Simulation summary

compound & space group & theory & remark & ΔH$_{f}$ [eV per atom] \\
\hline
Zr$_{2}$PdAl$_{3}$ & P6$_{3}$/mmc, hexagonal & HSE & doubtful: it includes the strain energy of another functional's geometry & -0.8 \\
Sn2AgAu3In2Bi2 & P3m1 & HSE & doubtful: it includes the strain energy of another functional's geometry & 0.0 \\
Pd$_{6}$Sn$_{2}$Si & P$\bar{6}$2m, hexagonal & r²SCAN & - & -0.6 \\
VCr$_{2}$Mn & I4/mmm, tetragonal & GGA-PBEsol & - & -0.1 \\